Task: estimate the LAK on r2SCAN geometries result for an O atom (bonded to 3 Ga; 3.92 Å from the defect) at interstitial H (charge -1; as a hydroxyl; nearest metals Ga at 2.4 Å, Zn at 2.7 Å, Ga at 2.7 Å, Ga at 3.0 Å and Zn at 3.1 Å) in amorphous gallium zinc oxide with an atomic Ga:Zn ratio of 2:1 (remark: such values missed their lab check; a learned potential made the glass; metals trap two of the electrons).
Answer: NQCC C_Q for ¹⁷O 5.50 MHz

Task: estimate the r2SCAN result for an O atom (bonded to 3 Ga; 3.49 Å from the defect) at interstitial H (charge -1; as a hydroxyl; nearest metals Ga at 2.4 Å, Ga at 2.5 Å, Ga at 2.7 Å, Ga at 2.7 Å and Ga at 2.8 Å) in a-Ga₂O₃ (remark: such values missed their lab check; a learned potential made the glass; metals trap two of the electrons).
Answer: NQCC C_Q for ¹⁷O 4.56 MHz and asymmetry parameter of the nuclear quadrupole interaction 0.75

Task: estimate the rev-vdW-DF2 result for an adlayer of vtms on Al/Cu-terminated θ-CuAl2(101) (1.88 nm² cell, vtms: vinyltrimethylsilane, SiC5H12).
Answer: work function for an areal density of 2.1 adsorbates per nm² 4.11 eV, mean Bader partial charge summed over each adsorbate, at 2.1 adsorbates per square nanometer -1.29 e, work function for an areal density of 2.7 adsorbates per nm² 4.14 eV and mean Bader partial charge summed over each adsorbate, at 2.7 adsorbates per square nanometer -1.26 e

Task: estimate the G0W0@ωB97X-D3(BJ)//ωB97X-D3(BJ) result for gaseous IrOCl2 (name: dichlorooxoiridium) (remark: not checked against measurements).
Answer: electron binding energy of occupied level 1, numbered downward from the highest with degenerate levels taken together 9.9 eV, electron binding energy of occupied level 2, numbered downward from the highest with degenerate levels taken together 9.9 eV, electron binding energy of occupied level 3, numbered downward from the highest with degenerate levels taken together 10.2 eV, electron binding energy of occupied level 4, numbered downward from the highest with degenerate levels taken together 10.3 eV, electron binding energy of occupied level 5, numbered downward from the highest with degenerate levels taken together 10.6 eV and electron binding energy of occupied level 6, numbered downward from the highest with degenerate levels taken together 12.4 eV

Task: estimate the PBE0-D3(BJ)/SMD//B3LYP-D4 result for rupture of the Si–O linkage of Si(OH)F₂-OSi(OH)₃ (a molecular model of SiO₂) on attack by HF together with HCl in water (reactants plus 3 explicit H2O, preformed etchant complex conc. 1 M, associative mechanism) (remark: this method missed its lab check).
Answer: Gibbs free energy of activation ΔG‡ at 25 °C for the greatest climb from the reactants or any previously reached minimum 36.8 kJ/mol and log10 k (Eyring, per bond, k in s⁻¹, 25 °C, 1 M preassociated etchant) 6.3

Task: estimate the HSE06-D3(BJ)//r2SCAN+rVV10 result for the reaction InMe3 → InMe2* + Me* (dissociative adsorption) on bare monoclinic HfO2(-111) (1.31 nm² cell).
Answer: computed gap between the highest occupied and lowest unoccupied levels of the unreacted thin slab (surface states included) 5.62 eV, vacuum-aligned highest occupied eigenvalue of the initial slab -7.55 eV, position of the initial slab's lowest empty electronic state relative to E_vac -1.94 eV and computed gap between the highest occupied and lowest unoccupied levels of the thin slab bearing the adsorbed products (surface states included) 4.25 eV

Q: What does HSE06 give for a phosphorus-on-silicon substitution in ZrSiO₄ (space group #141) (charge 0, spin 1/2, about Cs symmetry, nucleus: P with 4 O at 1.52 to 1.55 Å, part of the defect, 3.69 Å from the atom with the most spin) (remark: this charge is never the stable one; the isotropic part lacks core polarization)?
A: The ³¹P principal hyperfine coupling constant (smallest in magnitude) is -0.01 MHz, the middle principal phosphorus-31 HFC value by magnitude is -1.52 MHz and the ³¹P A-tensor principal component of greatest magnitude is 7.56 MHz.

Q: What does optB88-vdW on rev-vdW-DF2 geometries give for an ordered monolayer of the sulfonic acid C10H5F17O3S (R-SO3H → RSO3* + ½ H2, R = 1H,1H,2H,2H-perfluorodecyl) on bare TiN(100) (2.8 molecules per nm², 1 per cell) (remark: not checked against measurements; noisy by about 0.05 eV)?
A: The work function of the bare surface is 3.19 eV.

Task: estimate the r2SCAN result for a C dangling bond (backed by three C, a C on a Si site of the top layer) with added CH3 near the interface of SiO2 on the polar faces of 4H-SiC (model 4) (interface 1 (SiO₂ on the silicon face, (0001), of 4H-SiC), 1.1 Å into the 4H-SiC) (remark: one site in one model; the site was built around H, so may be tight; a lower structure may be missing; its depth differs with its charge; not checked against measurements).
Answer: passivation reaction energy (negative if exothermic) exchanging atoms with graphite and H2 molecules (Fermi level at mid-gap of 4H-SiC) -1.60 eV and passivation reaction energy (negative if exothermic) from CH₄, releasing 1/2 H₂, Fermi level at mid-gap of 4H-SiC -0.36 eV

Task: estimate the r2SCAN + transition-state theory with a kT/h prefactor result for a Ge-centred dangling bond with Si₂Ge back-bonds near the SiO₂/Si₀.₇₅Ge₀.₂₅(001) interface with Si₀.₇₅Ge₀.₂₅ at its own relaxed lattice constant (0.9 Å into the Si0.75Ge0.25 from interface 1, total charge 0, reaction: Ge-H → bare Ge + H in a nearby bond) (remark: one path at one site in one model; the same calculation in HSE06 missed its lab check).
Answer: base-10 logarithm of the zero-point-corrected forward rate in s⁻¹ at 125 °C -13.7 and base-10 logarithm of the zero-point-corrected forward rate in s⁻¹ at 400 °C -2.6

Task: estimate the r2SCAN result for interstitially incorporated Mo in amorphous La₂Si₂O₇ (charge state q = 0, lowest-energy site per supercell, averaged over supercells) (remark: not checked against measurements; a learned potential made the glass).
Answer: insertion energy relative to bulk Mo 3.90 eV and solution energy referenced to the isolated Mo atom -1.72 eV

Task: estimate the dielectric-dependent range-separated hybrid r2SCAN result for an isolated Cl adatom on a freestanding 2H-phase WS₂ monolayer biaxially stretched by 4% (remark: such values missed their lab check).
Answer: (+/0) CTL above the VBM 0.33 eV, (+/0) CTL below the CBM 1.58 eV, ε(+1/0) vs. vacuum -5.83 eV, (0/-) CTL above the VBM 1.32 eV, (0/-) CTL below the CBM 0.59 eV and ε(0/-1) vs. vacuum -4.85 eV

Task: estimate the PBEsol on r2SCAN+rVV10 geometries result for CaTiO₃ perovskite with 2 Ca→K and 2 Ti→Nb substitutions per 8 formula units (Cc (No. 9), one stress-free SQS cell, pseudocubic setting with a ≤ b ≤ c) (remark: not checked against measurements).
Answer: mean K Born charge Z* parallel to a 1.20 e, avg. K Born effective charge (BEC, bb component) 1.20 e, mean Born effective charge Z*cc of K 1.15 e, mean Ca Born charge Z* parallel to a 2.47 e, avg. Ca Born effective charge (BEC, bb component) 2.47 e and mean Born effective charge Z*cc of Ca 2.56 e

Task: estimate the r2SCAN-D4/SMD//B3LYP-D4 result for the aqueous-phase reaction of F⁻ with the titanium silicate model cluster SiF₃–OTi(OH)₃ that breaks the Si–O bond (microsolvated by 3 extra waters, 1 mol/L etchant, associative route, not the most favorable path found) (remark: this method missed its lab check; the metal has fewer neighbors than in many solids, so may react far more easily than its film; the metal may hold too few waters; forms with a further bridge, which can be much lower, were left out).
Answer: Gibbs free energy of activation ΔG‡ at 25 °C for the greatest climb from the reactants or any previously reached minimum 45.6 kJ/mol

Task: estimate the PBEsol on rescaled r2SCAN geometries result for an unsupported (110) film with a thickness of 0.78 nm, made of TaN (space group #225) (5 atomic layers thick, [001] transport direction, T = 300 K) (remark: not checked against measurements).
Answer: ballistic conductance per unit width at E − EF = -0.2 eV 9.25 G₀/nm, ballistic conductance per unit width at E − EF = -0.1 eV 8.14 G₀/nm, ballistic conductance per unit width at E − EF = +0.1 eV 7.65 G₀/nm and ballistic conductance per unit width at E − EF = +0.2 eV 7.57 G₀/nm

Task: estimate the HSE06 ΔSCF on r2SCAN geometries result for the complex formed by a silver-on-zinc substitution and a sulfur monovacancy in cubic ZnS (charge +1, atom: S with 3 Zn at 2.28 to 2.31 Å and 1 Ag at 2.42 Å, 2.4 Å from the defect) (remark: such values missed their lab check, which had only other elements).
Answer: EB(S 2p) − EB(S 2p, perfect crystal) -0.06 eV

Task: estimate the CCSD(T)//ωB97X-D3(BJ) result for the gas-phase reaction Ir(C3H5)(CO)₂ → Ir(CO)₂ + C3H5 (remark: not checked against measurements).
Answer: bond strength (BDE, 0 K) 3.53 eV

Task: estimate the ωB97M-V/SMD//B3LYP-D4 result for the wet-etch step in which aqueous H₃PO₄ breaks the Sn-O bond of Sn(OH)₃-OIn(OH)₂(H₂O) (cluster model of an IGZO- or ITO-type oxide of In, Ga, Zn or Sn) (3 further explicit waters, etchant at 1 mol/L, a second alternative to the lowest path found, a path on which the metal first binds the new group) (remark: this method missed its lab check; rough, as a constrained structure stands in for a saddle; the metal has fewer neighbors than in many solids, so may react far more easily than its film; the metal may hold too few waters; ωB97M-V's barriers on metals are below measured ones; forms with a further bridge, which can be much lower, were left out).
Answer: Gibbs free energy of activation ΔG‡ at 25 °C for the greatest climb from the reactants or any previously reached minimum 63.8 kJ/mol

Q: What does r2SCAN+rVV10 give for a Cl atom (in ClF; bonded to F, and to O of the surface) of reacted ClF3 (split into ClF2 (on O and Zn) and F (on Zn)) on fluorinated ZnO(101̄0) surface of wurtzite, 11.9 F per nm² (surface concentration Γ = 0.75 nm⁻²) (remark: the surface is metastable, as it has a lower form; other products may be lower)?
A: The r(Cl-F) is 1.66 Å, the Cl–O(surf) bond length is 1.65 Å and the perpendicular height above the outermost heavy atom of the adsorbate-free substrate is -0.3 Å.

Q: What does r2SCAN give for a cobalt-on-hafnium substitution in HfSiO₄ (space group #141) (ground-state configuration in each charge state) (remark: a doubtful electronic state; not checked against measurements)?
A: The (0/-) CTL above the VBM is 0.67 eV, the pressure dependence of the (0/-1) level above EV, d(ET − EV)/dP is 15 meV/GPa and the linear pressure coefficient of E_CBM − ε(0/-1) is 9 meV/GPa.

Q: What does optB88-vdW//rev-vdW-DF2 give for NiCl₂* dissociation to NiCl* + Cl* on the (100) face of Ni-terminated δ-Ni₂Si, axes chosen so that b < a < c, carrying 11.5 H per nm² (1.05 nm² surface supercell) (remark: the same calculation in rev-vdW-DF2 missed its lab check on clean surfaces' barriers; the layer rearranges into a higher form than its reference, and a lower one may exist)?
A: The reverse activation barrier from the separately adsorbed products is 0.88 eV.

Task: estimate the r2SCAN+rVV10//rev-vdW-DF2 result for the reaction Al(CH3)3* → Al(CH3)2* + CH3* on Al-terminated γ-TiAl(110) precovered with 8.8 Cl per nm² (1.37 nm² surface supercell) (remark: the same calculation in rev-vdW-DF2 missed its lab check on clean surfaces' barriers; the layer has a lower arrangement that the search missed; the surface itself rearranges; counts from the reactant's rearranged layer; the search may have missed a lower arrangement of the layer; may include a further rebuilding of the surface; the layer is metastable; any barrier to entering the layer is left out; the slab's lower magnetic state isn't used).
Answer: ETS relative to the gas-phase reactant -0.33 eV

Q: What does r2SCAN give for an O atom (bonded to 3 Ga; 3.51 Å from the defect) at interstitial H (charge +1; as a hydroxyl; nearest metals Ga at 2.3 Å, In at 2.6 Å, In at 2.7 Å, In at 2.9 Å and In at 2.9 Å) in amorphous In-Ga-Zn oxide (In:Ga:Zn = 2:3:1) (remark: not checked against measurements; a learned potential made the glass; without the cell's charged background, about 0.2 eV higher per unit of positive charge; with the core hole its sign may differ)?
A: The initial-state O 1s core-level shift (CLS) from the mean O binding energy in the defect-free film is 0.75 eV and the O 1s BE shift (initial state only, same atom, defective minus pristine) is 0.19 eV.

Task: estimate the HSE06 result for the complex formed by a lanthanum-on-calcium substitution and a lanthanum-on-calcium substitution in fluorite CaF₂ (ground-state configuration in each charge state) (remark: the pair may not be bound; not checked against measurements).
Answer: (2+/+) CTL above the VBM 7.65 eV, pressure dependence of the (+2/+1) level above EV, d(ET − EV)/dP -15 meV/GPa and linear pressure coefficient of E_CBM − ε(+2/+1) 91 meV/GPa